Simulation summary

RPBE run on diffusion of the pair of substitutional P and a vacancy on Ni sites along the Σ9 (221)[1-10] symmetric tilt grain boundary in CsCl-type NiAl (remark: not checked against measurements; a path might leave an antisite behind; a lower path may exist) finished: ΔEm ([11-4]) = 2.34 eV, excess migration barrier over bulk for the easiest direction = 0.01 eV, migration barrier in the easiest direction minus the bulk's, plus the segregation energy = -1.60 eV
r²SCAN+rVV10//rev-vdW-DF2 run on the reaction Ir(MeCp)(cod)* → Ir(cyclo[CCH2CH2CHCHCH2CH2CH])(MeCp)* + H* on Ir(111) precovered with 5.0 O per nm², 1.61 nm² cell, cod: 1,5-cyclooctadiene (remark: the same calculation in rev-vdW-DF2 missed its lab check on clean surfaces' barriers; the clean surface's cell may differ in width; the clean surface's value is doubtful) finished: change in transition-state energy from the clean surface, with both energies relative to the gas = 0.48 eV
PBEsol on HSE06 geometries run on HfZrO4 (space group Pc), Co on Hf's site, polar orthorhombic phase, Hf and Zr in alternate (001) planes, charge -1, spin 2, about C1 symmetry, nucleus: Hf with 7 O at 2.02 to 2.31 Å, 3.7 Å from the atom with the most spin finished: N↑ − N↓ in the atom's Voronoi cell = 0.007 electrons
r²SCAN run on amorphous Ga-Zn oxide (Ga:Zn = 5:1), O atom (bonded to 3 Ga; 2.58 Å from the defect) at interstitial H (charge -1; as a hydroxyl; nearest metals Zn at 2.5 Å, Ga at 2.5 Å, Zn at 2.6 Å, Ga at 2.8 Å and Ga at 3.0 Å) (remark: not checked against measurements; a learned potential made the glass; metals trap two of the electrons; without the cell's charged background, about 0.2 eV higher per unit of positive charge; with the core hole its sign may differ) finished: O 1s XPS binding energy shift (initial-state approximation) referenced to the mean of all O sites in the defect-free film = 0.33 eV, initial-state O 1s core-level shift (CLS) from the same atom's binding energy in the pristine structure = 0.08 eV
r²SCAN+rVV10 run on GaAlSb2 (space group P-4m2), interstitial K, alloy with ordered site occupancies finished: Bader charge on K for defect charge state q = +1 = 0.61 e
HSE06//r²SCAN+rVV10 run on restructured clean m-HfO2(001) after adsorption of 8.5 HBr molecules per nm², removal of one surface atom as HfBr4(g), 1.05 nm² supercell (remark: not checked against measurements; a rebuilt layer, which a real surface needn't reach; an upper bound) finished: lowest-energy removal cost among the sites examined, any ligands taken off the surface = 1.46 eV
G0W0@ωB97X-D3(BJ)//ωB97X-D3(BJ) run on gaseous CoFCl, name: chlorofluorocobalt (remark: not checked against measurements) finished: ionization energy of occupied level 13, counted from the highest, degenerate levels grouped = 35.5 eV
harmonic transition-state theory on rev-vdW-DF2 run on reaction Rh(EtCp)(chd)* → Rh(cyclo[C(CHCH3)CHCHCHCH])(chd)* + H* on Rh(211) precovered with 11.2 H per nm², 1.78 nm² cell, chd: 1,3-cyclohexadiene (remark: this method missed its lab check on clean surfaces' barriers; may be too fast, as any rise to the separated fragments isn't counted) finished: log10 kf(200 °C) in s⁻¹ = 8.3, log10 kf(300 °C) in s⁻¹ = 9.1, log10 kf(400 °C) in s⁻¹ = 9.6, log₁₀ of the reaction probability per gas-surface collision at 300 °C, without blocking by the layer = 0.0
LAK on r²SCAN geometries run on amorphous mixed oxide of indium, gallium and zinc in the atomic proportions 3:2:1, Zn atom (bonded to 4 O at 1.92 to 2.04 Å), quenched, defect-free, sample ID 7 (remark: such values missed their lab check; a learned potential made the glass) finished: C_Q (e²qQ/h) of ⁶⁷Zn = 25.3 MHz
r²SCAN run on wurtzite GaN (space group P63mc), B on the Ga site adjacent to a Ga-site vacancy, charge -1, C1 symmetry, local vibrational mode: the 3rd highest of 6 found about its light atoms, in a phonon gap finished: normalized kinetic energy distribution (KED) weight in the mode for a neighboring N atom 1.64 Å away from the defect's B = 0.24, normalized kinetic energy distribution (KED) weight in the mode for a neighboring N atom 1.59 Å away from the defect's B = 0.21, mode kinetic energy fraction on the defect B = 0.15, normalized kinetic energy distribution (KED) weight in the mode for a neighboring N atom 1.68 Å away from the defect's B = 0.13, normalized kinetic energy distribution (KED) weight in the mode for a neighboring N atom 1.66 Å away from the defect's B = 0.13
r²SCAN run on Nb-site Li in amorphous Ni60Nb40, mean across local environments, one per site (remark: not checked against measurements; a learned potential made the glass; only 2 sites gave a value) finished: E_f of the substitutional defect relative to bulk Li and bulk Nb = 0.88 eV
RPBE on r²SCAN geometries run on HfC (space group Fm-3m), Rh on the C site, chemical potentials bounded by the elemental phases or spontaneous vacancy formation, competing compounds not considered (remark: not checked against measurements) finished: dissolution energy of Rh from bulk Rh (Hf-rich) = 3.55 eV, dissolution energy of Rh from bulk Rh (C-rich) = 4.67 eV